TaOs2In (Fm-3m) was studied in AM05, where its DOS within ~0.2 eV of EF equals 0.064 states/eV per atom.

Within r2SCAN+D3(BJ), SbTi3 (Pm-3n, cubic) is found to have a DOS within ~0.2 eV of EF of 1.555 states/eV per atom.

CdCoMg2Zn2 (C2/m, monoclinic) was studied in DFT (LDA), where its DOS within ~0.2 eV of EF equals 0.579 states/eV per atom and its maximum spin magnetic moment on a single atom equals 0.029 Bohr magnetons.

RbSrMg4 (F-43m) was studied in DFT-PBEsol (remark: doubtful), where its DOS within ~0.2 eV of EF equals 0.805 states/eV per atom.

CVZr (Cmmm, orthorhombic) was studied in DFT-HSE06, where its DOS within ~0.2 eV of EF equals 0.454 states/eV per atom.

Within DFT-r2SCAN, Au3In (I4/mmm) is found to have a DOS within ~0.2 eV of EF of 0.295 states/eV per atom.

Ag2BeO4Pb (I-4, tetragonal) was studied in DFT-r2SCAN, where its DOS within ~0.2 eV of EF equals 0.406 states/eV per atom.

Within DFT-PBEsol, CsCl-type CoSi (Pm-3m) (+1% uniaxial strain along [001], other dimensions held) is found to have a DOS within ~0.2 eV of EF of 0.893 states/eV per atom, an avg. Fermi velocity vF of 2.582 10⁵ m/s, a spin polarization ratio near the Fermi energy of -53.28 %, a maximum spin magnetic moment on a single atom of 0.490 Bohr magnetons, an E_strained − E_unstrained of 0.309 meV/atom and a uniaxial stress (tension positive) of 1.730 GPa.